DFT results

Formula	Symmetry	System	Functional	Remark	Result
antipolar ZrO2 (orthorhombic, Pbca, No. 61) with cation-site occupancies of 12.5% Gd and 6.25% Ti and a compensating O-site vacancy fraction of 3.12%	-	fully relaxed, single Zr26Gd4Ti2O62 SQS	r2SCAN+rVV10	-	volume per cation site 34.37 Å³
Σ3 (111)[1-10] symmetric tilt grain boundary in bcc Fe	-	-	PBEsol	not checked against measurements; a lower structure may exist; the boundary has opposed moments; the cleaved cell has opposed moments	work of separation 4.75 J/m²
N2H4 adsorbed on AlN(0001), with NH2 on three in four of the top Al atoms and NH3 on the rest	-	coverage 1.00 per nm², intact	rev-vdW-DF2//r2SCAN+rVV10	not checked against measurements; the slab has an unscreened polarization field	adsorption energy (negative if bound) -0.35 eV
gas-phase reaction Hf(CH3O)(MeCp)2(CH3) + B(OH)(OSiH3)2 → Hf(OB(OSiH3)2)(CH3O)(MeCp)(CH3) + MeCpH	-	second reactant: a molecular model of boron's hydroxyl; surface modeled: silica; MeCpH: 1-methylcyclopentadiene	transition-state theory with Eckart tunneling on ωB97M-V//ωB97X-D3(BJ)	not checked against measurements; part of the path wasn't followed, so the barrier may be higher	log10 of the rate constant in cm³ molecule⁻¹ s⁻¹ (100 °C, high-pressure limit) -25.6; log10 of the rate constant in cm³ molecule⁻¹ s⁻¹ (200 °C, high-pressure limit) -23.8; log10 of the rate constant in cm³ molecule⁻¹ s⁻¹ (300 °C, high-pressure limit) -22.6; log10 of the rate constant in cm³ molecule⁻¹ s⁻¹ (400 °C, high-pressure limit) -21.7
fcc Ir	Fm-3m	Ta on Ir's site next to a vacancy of Ir, in the lowest form on its migration path	r2SCAN	a rival form or path lies close; the same calculation in PBEsol missed its lab check	relaxation volume -2.5 Å³
HZO (HfZrO4)	Pc, no. 7	iron atom occupying a hafnium lattice site, polar orthorhombic phase, Hf and Zr in alternate (001) planes, charge 0, spin 3, about C1 symmetry, nucleus: Zr with 7 O at 2.02 to 2.29 Å, 3.69 Å from the atom with the most spin	DD-PBE0 on HSE06 geometries	hardly checked against measurements for such a metal; a lower, rearranged state exists; the isotropic part is numerically unsure by about 3 MHz; the isotropic part lacks core polarization	isotropic ⁹¹Zr hyperfine coupling a -1.54 MHz
amorphous Al2O3 with 7.2 OH per nm²	-	reaction [C2H2N3]H* + MoCl5 → [C2H2N3]MoCl4* + HCl at a full inhibitor layer of 1,2,4-triazole (bound by triazole + OH* → C2H2N3* + H2O; 2.7 per nm²), 1.11 nm² cell, gas at 10 Pa	transition-state theory on rev-vdW-DF2//r2SCAN+rVV10	not checked against measurements; one patch of a glass that a learned potential made; the slab has a lower form; with estimated vibrations	log10 of the net rate per site in s⁻¹, ignoring competing reactions (250 °C) -13.7; log10 of the net rate per site in s⁻¹, ignoring competing reactions (400 °C) -10.0; log10 of the net rate per site in s⁻¹, ignoring competing reactions (550 °C) -8.3
amorphous InGaZnO_x (In/Ga/Zn molar ratio 1/3/2)	-	O atom (neighbours Ga at 1.91 Å (which has 4 O), Ga at 1.95 Å (4 O), Zn at 2.01 Å (4 O), In at 2.29 Å (5 O); 2.62 Å from the defect) at an O vacancy (charge 0; the missing O was bonded to 2 In, 1 Ga and 1 Zn; nearest metals In at 1.4 Å, Ga at 1.6 Å, In at 2.5 Å, Zn at 2.6 Å and Ga at 3.7 Å)	r2SCAN with a full core hole	such values missed their lab check; a learned potential made the glass	shift of the onset of the O K-edge absorption (relative to the same atom without the defect) -0.43 eV; shift of the centroid of the O K-edge absorption (relative to the same atom without the defect) -0.18 eV